First-principles data

Q: What does r²SCAN+rVV10 with HSE06 band edges give for tetragonal MnF₂(100) covered by tetragonal FePt(001) (remark: this method failed a lab check: a barrier's change between two metals on one substrate)?
A: The electron barrier is 2.08 eV and the hole barrier is 2.74 eV.

Q: What does r²SCAN+rVV10 with HSE06 band edges give for P63/mmc Zn(0001) on Pnma BaBr2(001) (remark: this method failed a lab check: a barrier's change between two metals on one substrate)?
A: The electron barrier is 2.49 eV and the hole barrier is 2.70 eV.

Task: estimate the r²SCAN+rVV10 with HSE06 band edges result for the Al(001)/GaN(112̄0) interface.
Answer: electron barrier 0.90 eV
In the lab, Al on GaN shows a Schottky barrier for electrons of 0.8 eV (chemically cleaned, air-exposed surface, SXPS).

Task: estimate the r²SCAN with HSE06 band edges result for the Ho/CdSe(0001̄) metal-semiconductor junction (remark: this method failed a lab check: a barrier's change between two contacts on one III–V crystal; this method failed a lab check: a barrier's change between two nitrides or other such compounds on Si or Ge; 4f levels left out).
Answer: electron barrier -0.43 eV and hole barrier 1.84 eV

Q: What does r²SCAN with HSE06 band edges give for the PdSb₂/GaAs(001) metal-semiconductor junction (remark: this method failed its lab check)?
A: The electron barrier is 0.89 eV and the hole barrier is 0.34 eV.

Task: estimate the r²SCAN+rVV10 with HSE06 band edges result for cubic GaN(100) covered by orthorhombic TaB(010) (remark: this method failed a lab check: a barrier's change between two metals on one substrate).
Answer: electron barrier 1.17 eV and hole barrier 1.83 eV

Q: What does r²SCAN with HSE06 band edges give for the VB/AlGaN₂(0001̄) metal-semiconductor junction (remark: this method failed its lab check)?
A: The electron barrier is 1.21 eV and the hole barrier is 2.97 eV.

Q: What does r²SCAN+rVV10 with HSE06 band edges give for cubic CuBr(110) covered by rhombohedral As(0001) (remark: this method failed a lab check: a barrier's change between two metals on one substrate)?
A: The electron barrier is 1.28 eV and the hole barrier is 0.91 eV.

Q: What does r²SCAN+rVV10 with HSE06 band edges give for tetragonal HfO₂(001) covered by orthorhombic MoP₂(010) (remark: this method failed a lab check: a barrier's change between two metals on one substrate)?
A: The electron barrier is 1.50 eV and the hole barrier is 4.80 eV.

Q: What does r²SCAN with HSE06 band edges give for the VB/GaAs(001) metal-semiconductor junction (remark: this method failed its lab check)?
A: The electron barrier is 0.65 eV and the hole barrier is 0.58 eV.

Task: estimate the r²SCAN+rVV10 with HSE06 band edges result for tetragonal SrAu₂O₄(100) covered by monoclinic TaSe₃(101̄) (remark: this method failed a lab check: a barrier's change between two metals on one substrate).
Answer: electron barrier 1.64 eV and hole barrier 1.49 eV

Q: What does r²SCAN+rVV10 with HSE06 band edges give for the TaS₂/monolayer α-In₂Se₃ (tetrahedral In down) junction (remark: this method failed a lab check: a barrier's change between two contacts, against spectra)?
A: The electron barrier is 1.335 eV and the hole barrier is 0.202 eV.

Task: estimate the r²SCAN with HSE06 band edges result for TiC on 3C-SiC(001) (remark: this method failed its lab check).
Answer: electron barrier -0.13 eV and hole barrier 2.35 eV

Task: estimate the r²SCAN+rVV10 with HSE06 band edges result for tetragonal AgAlTe₂(110) covered by cubic Cr(100) (remark: this method failed a lab check: a barrier's change between two metals on one substrate).
Answer: electron barrier 0.84 eV and hole barrier 1.13 eV

Task: estimate the r²SCAN+rVV10 with HSE06 band edges result for rhombohedral RbSmSe₂(101̄4) covered by hexagonal MoP(101̄1) (remark: this method failed a lab check: a barrier's change between two metals on one substrate; 4f levels left out).
Answer: electron barrier 0.93 eV and hole barrier 1.58 eV

Q: What does r²SCAN with HSE06 band edges give for the TaC/AlGaN₂(0001) metal-semiconductor junction (remark: this method failed its lab check)?
A: The electron barrier is 2.04 eV and the hole barrier is 2.14 eV.

Task: estimate the r²SCAN with HSE06 band edges result for RhSi on In2AsP(001) (remark: this method failed a lab check: a barrier's change between two contacts on one III–V crystal; this method failed a lab check: a barrier's change between two nitrides or other such compounds on Si or Ge).
Answer: electron barrier -0.01 eV and hole barrier 0.76 eV

Q: What does r²SCAN with HSE06 band edges give for Zr3In on AlN(000-1) (remark: this method failed its lab check)?
A: The electron barrier is 0.64 eV and the hole barrier is 4.97 eV.

Task: estimate the r²SCAN+rVV10 with HSE06 band edges result for the Pt(110)/monolayer ZrS₃ junction (remark: the sheet didn't stay whole; this method failed a lab check: a barrier's change between two contacts, against spectra).
Answer: electron barrier 0.38 eV and hole barrier 1.644 eV

Task: estimate the r²SCAN with HSE06 band edges result for the PdCoO₂/SiGe(001) metal-semiconductor junction (remark: this method failed its lab check).
Answer: electron barrier 0.30 eV and hole barrier 0.73 eV

Task: estimate the r²SCAN+rVV10 with HSE06 band edges result for the Zn(0001)/monolayer PtSe₂ junction (remark: this method failed a lab check: a barrier's change between two contacts, against spectra).
Answer: electron barrier 0.601 eV and hole barrier 1.14 eV

Task: estimate the r²SCAN+rVV10 with HSE06 band edges result for the Li(110)/ZnO(101̄0) interface.
Answer: electron barrier -0.25 eV

Task: estimate the r²SCAN with hybrid band edges result for a SiGe channel with an a-Ti₀.₆Si₀.₄O₂ dielectric (remark: a learned potential made the glass; this method failed its lab check).
Answer: electron barrier 1.053 eV and hole barrier 4.185 eV

Q: What does r²SCAN+rVV10 with HSE06 band edges give for rhombohedral CuGaO₂(011̄2) covered by cubic LaS(100) (remark: this method failed a lab check: a barrier's change between two metals on one substrate)?
A: The electron barrier is 0.81 eV and the hole barrier is 1.63 eV.

Q: What does r²SCAN give for O in place of C at the interface of TiC(111) on 4H-SiC(0001) (3.05×10¹⁴ per cm²) (remark: the cell has a built-in field; a lone dopant may differ; an idealized interface; this method failed its lab check on Si and Ge)?
A: The electron barrier is 0.97 eV and the hole barrier is 1.63 eV.

Task: estimate the r²SCAN with hybrid band edges result for amorphous Si0.8P0.2O2.1 on GaAs (remark: a learned potential made the glass; this method failed its lab check).
Answer: electron barrier 3.661 eV and hole barrier 4.335 eV

Q: What does r²SCAN+rVV10 with HSE06 band edges give for the Sn(101)/monolayer SnS junction (remark: this method failed a lab check: a barrier's change between two contacts, against spectra)?
A: The electron barrier is 0.922 eV and the hole barrier is 1.216 eV.

Q: What does r²SCAN+rVV10 with HSE06 band edges give for Pm-3m PrCd(100) on I-42d AgAlSe2(101) (remark: this method failed a lab check: a barrier's change between two metals on one substrate; 4f levels left out)?
A: The electron barrier is 0.34 eV and the hole barrier is 1.97 eV.

Task: estimate the r²SCAN+rVV10 with HSE06 band edges result for cubic MgO(100) covered by orthorhombic Ag₃Sn(001) (remark: this method failed a lab check: a barrier's change between two metals on one substrate).
Answer: electron barrier 3.49 eV and hole barrier 3.20 eV

Task: estimate the r²SCAN+rVV10 with HSE06 band edges result for the Ni(111)/CaCO₃(101̄4) interface.
Answer: electron barrier 3.90 eV

Task: estimate the r²SCAN+rVV10 with HSE06 band edges result for rhombohedral SmSI(0001) covered by hexagonal BaAg₅(0001) (remark: this method failed a lab check: a barrier's change between two metals on one substrate; 4f levels left out).
Answer: electron barrier 0.34 eV and hole barrier 2.83 eV

Q: What does r²SCAN+rVV10 with HSE06 band edges give for rhombohedral Ca₂PI(101̄4) covered by tetragonal RuO₂(110) (remark: this method failed a lab check: a barrier's change between two metals on one substrate)?
A: The electron barrier is 0.56 eV and the hole barrier is 1.77 eV.